{"formula": "ZnCdMg2O4", "sg": "I-42m, no. 121", "xc": "r2SCAN", "highest thickness-shear piezoelectric coupling K² [%]": 14.0, "highest e_31,f under substrate clamping [C/m2]": 0.86, "max. energy harvesting FoM [GPa]": 11.5}
{"formula": "Mg3FeSi2O8", "sg": "Pmc21", "xc": "r²SCAN+U and HSE06", "highest thickness-shear piezoelectric coupling K² [%]": 0.6, "highest e_31,f under substrate clamping [C/m2]": 0.13, "max. energy harvesting FoM [GPa]": 0.27}
{"formula": "orthorhombic GaLiSe2", "xc": "r2SCAN", "highest thickness-shear piezoelectric coupling K² [%]": 0.8, "highest e_31,f under substrate clamping [C/m2]": 0.15, "max. energy harvesting FoM [GPa]": 0.29}
{"formula": "Ca4P2Te", "sg": "I-42d, no. 122", "xc": "r²SCAN+rVV10 and r²SCAN", "highest thickness-shear piezoelectric coupling K² [%]": 2.3, "highest e_31,f under substrate clamping [C/m2]": 0.38, "max. energy harvesting FoM [GPa]": 0.98}
{"formula": "GaFe2AgTe4", "sg": "I-42m, no. 121", "xc": "r²SCAN+rVV10 and PBEsol+U", "highest thickness-shear piezoelectric coupling K² [%]": 0.8, "highest e_31,f under substrate clamping [C/m2]": 0.18, "max. energy harvesting FoM [GPa]": 0.3}
{"formula": "TaAg3Te4", "sg": "P-43m, no. 215", "xc": "r²SCAN+rVV10 and r²SCAN", "highest thickness-shear piezoelectric coupling K² [%]": 2.1, "highest e_31,f under substrate clamping [C/m2]": 0.15, "max. energy harvesting FoM [GPa]": 0.34}
{"formula": "Ga2Te2Se", "sg": "Cc", "xc": "r²SCAN+rVV10 and r²SCAN", "highest thickness-shear piezoelectric coupling K² [%]": 1.3, "highest e_31,f under substrate clamping [C/m2]": 0.17, "max. energy harvesting FoM [GPa]": 0.29}
{"formula": "Mn3TeO8", "sg": "P1, no. 1", "xc": "r²SCAN+U and HSE06", "highest thickness-shear piezoelectric coupling K² [%]": 2.5, "highest e_31,f under substrate clamping [C/m2]": 0.80, "max. energy harvesting FoM [GPa]": 5.3}
{"formula": "Zn3GeTe2F6", "sg": "C2, no. 5", "xc": "r2SCAN", "highest thickness-shear piezoelectric coupling K² [%]": 6.8, "highest e_31,f under substrate clamping [C/m2]": 0.45, "max. energy harvesting FoM [GPa]": 2.4}
{"formula": "Ba2Te2O5", "sg": "Pm, no. 6", "xc": "r2SCAN", "highest thickness-shear piezoelectric coupling K² [%]": 17.2, "highest e_31,f under substrate clamping [C/m2]": 0.69, "max. energy harvesting FoM [GPa]": 4.0}
{"formula": "Ag3NbTe2Se2", "sg": "Cmm2", "xc": "r²SCAN+rVV10 and r²SCAN", "highest thickness-shear piezoelectric coupling K² [%]": 2.0, "highest e_31,f under substrate clamping [C/m2]": 0.14, "max. energy harvesting FoM [GPa]": 0.33}
{"formula": "HgCuAgSiS4", "sg": "I-4, no. 82", "xc": "r2SCAN", "highest thickness-shear piezoelectric coupling K² [%]": 8.4, "highest e_31,f under substrate clamping [C/m2]": 0.63, "max. energy harvesting FoM [GPa]": 3.4}